DFT results

Task: estimate the r2SCAN result for a neutral H interstitial in Hf2TiC3 in I4/mmm (30-atom cell, from the pure elements) (remark: doubtful: it includes the strain energy of another functional's geometry).
Answer: formation enthalpy 0.8 eV

Q: What does r2SCAN give for a neutral Li-on-As antisite in tetragonal LiMnAs in P4/nmm (24-atom supercell, referenced to the pure elements) (remark: doubtful: it includes the strain energy of another functional's geometry)?
A: The formation enthalpy is 4.4 eV.

Q: What does r²SCAN+D4 give for a neutral vacant Li site in hexagonal LiC₆ in P6/mmm (Li-rich case, periodic cell with 42 atoms) (remark: doubtful: it includes the strain energy of another functional's geometry)?
A: The formation enthalpy is 0.3 eV.

Q: What does PBE give for a neutral vacant Al site in monoclinic Li₂GaAlO₄ in C2/m (32-atom supercell, referenced to the pure elements) (remark: doubtful: it includes the strain energy of another functional's geometry)?
A: The formation enthalpy is 11.3 eV.

Task: estimate the PBEsol result for a neutral vacant Li site in orthorhombic LiMnO₂ in Fddd (32-atom supercell, referenced to the pure elements).
Answer: formation enthalpy 2.4 eV

Q: What does PBE give for a neutral B interstitial in FeCoNi in Imm2 (27-atom cell, from the pure elements) (remark: doubtful: it includes the strain energy of another functional's geometry)?
A: The formation enthalpy is 1.3 eV.

Q: What does r2SCAN give for a neutral vacant Ge site (site 5 of 5) in trigonal SnGe₅ in P3m1 (Ge-rich case, periodic cell with 24 atoms)?
A: The formation enthalpy is 1.6 eV.

Q: What does r2SCAN give for a neutral Ge interstitial in GeSi2 in P-3m1 (under -1.2% of biaxial strain in the (0001) plane ({111} on the underlying cubic axes), 54-atom cell, Ge-rich) (remark: doubtful: it includes the strain energy of another functional's geometry)?
A: The formation enthalpy is 4.6 eV.

Q: What does PET-OMat-S (machine-learned potential) give for a neutral vacant Al site (site 1 of 5) in monoclinic InAl₅N₆ in Cm (36-atom supercell, referenced to the pure elements)?
A: The formation enthalpy is 9.1 eV.

Q: What does PBE give for a neutral vacant O site (site 8 of 8) in triclinic Mg₂CdZnO₄ in P1 (32-atom supercell, referenced to the pure elements)?
A: The formation enthalpy is 4.5 eV.

Task: estimate the PBEsol result for a neutral B-on-P antisite (next to 3 B and 1 Ga) in trigonal GaBP₂ in P3m1 (36-atom supercell, referenced to the pure elements).
Answer: formation enthalpy 2.2 eV

Task: estimate the PBEsol result for a neutral Mg-on-Li antisite (site 1 of 6) in Li11Mg in P-6m2 (48-atom cell, Li-rich).
Answer: formation enthalpy -0.1 eV

Task: estimate the PBEsol result for a neutral As-on-Ga antisite (site 2 of 2) in GaAlAs2 in R3m (32-atom cell, from the pure elements).
Answer: formation enthalpy 2.0 eV

Task: estimate the revPBE+D3(BJ) result for a neutral O vacancy (site 3 of 6) in MgGeO3 in P1 (30-atom cell, from the pure elements) (remark: doubtful: it includes the strain energy of another functional's geometry).
Answer: formation enthalpy 3.4 eV

Task: estimate the rev-vdW-DF2 result for a neutral Ge-on-Si antisite (site 3 of 3) in trigonal ordered Ge₀.₆₂₅Si₀.₃₇₅ in P3m1 (Si-rich case, periodic cell with 32 atoms) (remark: doubtful: it includes the strain energy of another functional's geometry).
Answer: formation enthalpy -0.1 eV

Q: What does PBEsol give for a neutral Si-on-Sn antisite in monoclinic Sn₂GeSiO₈ in C2 (24-atom supercell, referenced to the pure elements) (remark: doubtful)?
A: The formation enthalpy is -4.3 eV.

Task: estimate the PBEsol result for a neutral vacant Si site (next to 3 Mo, 5 Si and 2 W) in orthorhombic W₂MoSi₆ in C222 (36-atom supercell, referenced to the pure elements).
Answer: formation enthalpy 1.4 eV

Task: estimate the AM05 result for a neutral vacant As site (site 2 of 2) in monoclinic ordered AlP₀.₆As₀.₄ in Cm (30-atom supercell, referenced to the pure elements) (remark: doubtful: it includes the strain energy of another functional's geometry).
Answer: formation enthalpy 3.6 eV

Task: estimate the PBEsol result for the neutral O interstitial in trigonal Pt₂Al₃ in P-3m1 (Al-rich chemical potentials, 30 atoms per supercell, biaxial ε∥ = -0.8% in (0001)).
Answer: formation enthalpy -1.0 eV

Q: What does PBE give for a neutral Be vacancy in BeSO4 in I-4 (30-atom cell, from the pure elements) (remark: doubtful: it includes the strain energy of another functional's geometry)?
A: The formation enthalpy is 9.1 eV.

Q: What does MACE-MPA-0 (machine-learned potential) give for a neutral Ti vacancy (next to 4 C and 2 N) in Ti2CN in P4/mmm (32-atom cell, from the pure elements)?
A: The formation enthalpy is 6.4 eV.

Q: What does r2SCAN give for a neutral C vacancy (site 2 of 5) in Ti2Si3C5 in P3m1 (30-atom cell, from the pure elements)?
A: The formation enthalpy is 3.1 eV.

Q: What does r2SCAN give for a neutral N vacancy (site 2 of 8) in GeSi5N8 in Pm (28-atom cell, from the pure elements)?
A: The formation enthalpy is 5.7 eV.

Task: estimate the PET-OMat-S (machine-learned potential) result for a neutral vacant N site (next to 4 Ge) in rhombohedral ordered Si₀.₅Ge₂.₅N₄ in R-3m (28-atom supercell, referenced to the pure elements).
Answer: formation enthalpy 1.9 eV

Q: What does PET-MAD-S 1.6 (machine-learned potential) give for a neutral Se-on-Sb antisite (site 2 of 4) in monoclinic Sb₆SeTe₈ in Cm (30-atom supercell, referenced to the pure elements) (remark: doubtful: it includes the strain energy of another functional's geometry)?
A: The formation enthalpy is 1.1 eV.

Task: estimate the r2SCAN result for the neutral H interstitial in trigonal In₂GaAl₃N₆ in P3m1 (36-atom supercell, referenced to the pure elements) (remark: doubtful: it includes the strain energy of another functional's geometry).
Answer: formation enthalpy 1.7 eV

Q: What does MACE-MPA-0 (machine-learned potential) give for a neutral vacant Se site (site 1 of 7) in monoclinic TiPt₃SSe₇ in Pm (24-atom supercell, referenced to the pure elements) (remark: doubtful: it includes the strain energy of another functional's geometry)?
A: The formation enthalpy is 1.2 eV.

Q: What does PBE+D3(BJ) give for a neutral vacant O site (site 1 of 3) in orthorhombic ordered Sn₀.₇₅Ge₀.₂₅O₂ in Cmmm (48-atom supercell, referenced to the pure elements) (remark: doubtful: it includes the strain energy of another functional's geometry)?
A: The formation enthalpy is 3.6 eV.

Task: estimate the RPBE result for a neutral vacant O site in rhombohedral ordered Mg₀.₅Zn₀.₅O in R-3m (-3% biaxial strain in the (0001) plane (cubic {111}), 28-atom supercell, referenced to the pure elements) (remark: doubtful: it includes the strain energy of another functional's geometry).
Answer: formation enthalpy 4.4 eV

Q: What does PET-OMat-S (machine-learned potential) give for the neutral Li interstitial in zinc-blende BeSe in F-43m (Se-rich case, periodic cell with 54 atoms)?
A: The formation enthalpy is 0.3 eV.

Task: estimate the PBEsol result for a neutral vacant As site (next to 4 In) in triclinic In₅GaP₄As₂ in P1 (24-atom supercell, referenced to the pure elements).
Answer: formation enthalpy 2.2 eV

Task: estimate the PBEsol result for a neutral Pt-on-Mo antisite in Cr3Si-type Mo₃Pt (Pt-rich case, periodic cell with 32 atoms).
Answer: formation enthalpy -0.2 eV